- hydrolytic B-O cleavage of B(OH)2-OSi(OH)3 (a cluster representing borosilicate glass) by aqueous acid (H3O⁺), associative attack at 1 molar etchant, with 3 more water molecules included explicitly: r2SCAN-D4/SMD//B3LYP-D4 (remark: this method missed its lab check; probably too high, as the hydronium must stay beside the bond) relative Gibbs energy of the pre-reactive complex (25 °C, separated reactants as zero) 25.5 kJ/mol, ΔG_TS1 relative to the sum of the isolated reactants (B–O bond making, T = 25 °C) 52.5 kJ/mol, free-energy difference at 25 °C (first intermediate, an adduct, minus separated reactants) 46.9 kJ/mol, second-intermediate free energy referenced to the free reactants (adduct, 25 °C) 57.9 kJ/mol, free energy of the third transition state (B-O bond breaking with hydrogen transfer) with respect to the isolated reactants at 25 °C 69.9 kJ/mol, relative Gibbs energy of the post-reaction complex (25 °C, separated reactants as zero) 29.6 kJ/mol
- H2O_ads → OH_ads + H_ads on silicon-terminated Mo3Si(110): harmonic transition-state theory on optB88-vdW//rev-vdW-DF2 (remark: the same calculation in rev-vdW-DF2 missed its lab check on barriers) log10 of the forward rate constant in s⁻¹ at 200 °C 4.3, log10 of the forward rate constant in s⁻¹ at 300 °C 5.7, log10 of the forward rate constant in s⁻¹ at 400 °C 6.8, log10 of the reverse reaction rate per site in s⁻¹ at unit coverages and 300 °C 2.5, log10 of the reactive sticking probability at 300 °C -5.0